DFT results

[r²SCAN ΔSCF on r²SCAN+rVV10 geometries] α-cristobalite SiO2 (101) with a trimethylsiloxy grafting density of 2.4 nm⁻² and a surface OH density of 2.4 nm⁻², C atom (in a molecule with no bond to the surface; bonded to N and 2 C; C-N 1.37 Å, C-C 1.40 to 1.41 Å) of intact adsorbed benzotriazole, coverage 0.61 per nm² (remark: not checked against measurements; one of several forms of this termination): core-level C 1s binding-energy shift (relative to C bonded to N and 2 C in gaseous benzotriazole, 1.38, 1.40 and 1.41 Å from its heavy neighbours) = -0.65 eV, initial-state part of the C 1s shift (relative to C bonded to N and 2 C in gaseous benzotriazole, 1.38, 1.40 and 1.41 Å from its heavy neighbours) = 0.15 eV, final-state (screening) part of the C 1s shift (relative to C bonded to N and 2 C in gaseous benzotriazole, 1.38, 1.40 and 1.41 Å from its heavy neighbours) = -0.80 eV
[PBEsol ΔSCF on r²SCAN+rVV10 geometries] β-Si3N4(0001) with 6.0 NH2 and 6.0 NH per nm², C atom (in a molecule with no bond to the surface; bonded to N and 2 C; C-N 1.35 Å, C-C 1.39 to 1.41 Å) of intact adsorbed benzotriazole, coverage 0.67 per nm² (remark: not checked against measurements): core-level C 1s binding-energy shift (relative to C bonded to N and 2 C in gaseous benzotriazole, 1.36, 1.39 and 1.41 Å from its heavy neighbours) = -1.80 eV
[PBEsol ΔSCF on r²SCAN+rVV10 geometries] F/a-HfO2 at 6.7 F atoms nm⁻², C atom (bonded to H and 3 F) of intact adsorbed CHF3, coverage 0.84 per nm² (remark: not checked against measurements; one small patch, and a learned potential made the glass; the surface is metastable, as it has a lower form; less sure, as electrons probably drifted into a level that the hole pulls down): C 1s XPS peak shift on the binding-energy scale (zero at C bonded to H and 3 F in gas-phase CHF3) = -0.66 eV
[r²SCAN ΔSCF on r²SCAN+rVV10 geometries] bare monoclinic ZrO2(-111), C atom (in C5HF6O2; bonded to 3 F and C; one of 2 alike) of reacted hexafluoroacetylacetone (enol) (split into C5HF6O2 (on Zr) and H (on O)), coverage 0.75 per nm² (remark: not checked against measurements; other products may be lower): C 1s binding energy shift referenced to gas-phase 1,1,1,5,5,5-hexafluoro-2,4-pentanedione (C bonded to 3 F and C), mean over 2 such atoms = -1.20 eV, initial-state part of the C 1s shift (relative to C bonded to 3 F and C in gaseous Hhfac, a mean over 2 such atoms) = -0.02 eV, final-state (screening) part of the C 1s shift (relative to C bonded to 3 F and C in gaseous Hhfac, a mean over 2 such atoms) = -1.18 eV
[PBEsol ΔSCF on r²SCAN+rVV10 geometries] clean AlN(10-10), C atom (bonded to H and 2 C) of intact adsorbed hexafluoroacetylacetone (enol), coverage 1.08 per nm² (remark: not checked against measurements; at best metastable, as a reacted form is lower): shift in carbon 1s binding energy from that of carbon bonded to hydrogen and 2 carbon atoms in hexafluoroacetylacetone vapour = -2.11 eV
[HSE06 ΔSCF on r²SCAN+rVV10 geometries] Al2O3(0001) (α phase, clean surface), C atom (bonded to H and C, and to Al of the surface) of intact adsorbed C2H2, coverage 0.73 per nm² (remark: not checked against measurements): shift in carbon 1s binding energy from that of carbon bonded to hydrogen and carbon in C2H2 vapor = -3.40 eV
[RPBE ΔSCF on r²SCAN+rVV10 geometries] Ru(0001), with a quarter layer of O in hcp hollows (2×2), C atom (bonded to 3 C and Ru; one of 3 alike) of intact adsorbed (2,4-dimethylpentadienyl)(ethylcyclopentadienyl)ruthenium, coverage 0.99 per nm² (remark: not checked against measurements): core-level C 1s binding-energy shift (relative to C bonded to 3 C and Ru in gaseous Ru(EtCp)(dmpd), a mean over 3 such atoms, after adding the adsorbate-free surface's work function) = 0.21 eV
[PBEsol ΔSCF on HSE06 geometries] SiO2/4H-SiC (polar faces), C atom (bonded to 4 Si at 1.77 to 1.87 Å; 2.8 Å from the defect's centre; 1.6 Å into the 4H-SiC from the interface at the Si face (0001) of 4H-SiC) at interstitial H (charge +1; 1.1 Å into the amorphous SiO2 from the interface at the Si face (0001) of 4H-SiC) in a stack (remark: atoms' shifts narrowly missed their lab check; one small model of the interface): C 1s core-level shift relative to the same atom in the defect-free structure = 1.48 eV, C 1s core-level shift in the initial-state approximation, with respect to the same atom in the absence of the defect = 1.60 eV, final-state contribution to the C 1s core-level shift relative to the same atom without the defect = -0.12 eV